DFT results

We ran r2SCAN on Mn₂HfSe₄ (space group P4₁22) and found that its mean Mn Bader volume is 14.0 Å³, its mean Hf Bader volume is 13.3 Å³ and its mean Se Bader volume is 31.7 Å³.
We ran r2SCAN on Ce2PaS6 (space group Immm) and found that its mean Ce Bader volume is 18.8 Å³, its mean Pa Bader volume is 18.5 Å³ and its mean S Bader volume is 26.1 Å³.
We ran r²SCAN+U on BiNiO3 (space group P-1) and found that its mean Bi Bader volume is 15.1 Å³, its mean Ni Bader volume is 8.8 Å³ and its mean O Bader volume is 11.7 Å³.
We ran r2SCAN on cerium oxytelluride (Ce₂O₂Te) (space group I4/mmm) and found that its mean Ce Bader volume is 19.5 Å³, its mean O Bader volume is 13.4 Å³ and its mean Te Bader volume is 42.0 Å³.
We ran r²SCAN+rVV10 on Y4SiTe2Se (space group P2/m) and found that its mean Y Bader volume is 16.6 Å³, its mean Si Bader volume is 34.8 Å³, its mean Te Bader volume is 40.0 Å³ and its mean Se Bader volume is 32.5 Å³.
When Sr₂PdPtN (space group P4/mmm) is calculated with r2SCAN, the mean Sr Bader volume is 18.6 Å³, the mean Pd Bader volume is 33.8 Å³, the mean Pt Bader volume is 26.2 Å³ and the mean N Bader volume is 12.3 Å³.
We ran r2SCAN on La2Au2Ge3 (space group Cmcm) and found that its mean La Bader volume is 22.6 Å³, its mean Au Bader volume is 23.2 Å³ and its mean Ge Bader volume is 21.8 Å³.
When Ca₂RhPt₃Sb₄ (space group P4̄m2) is calculated with r2SCAN, the mean Ca Bader volume is 14.9 Å³, the mean Rh Bader volume is 21.8 Å³, the mean Pt Bader volume is 26.4 Å³ and the mean Sb Bader volume is 23.2 Å³.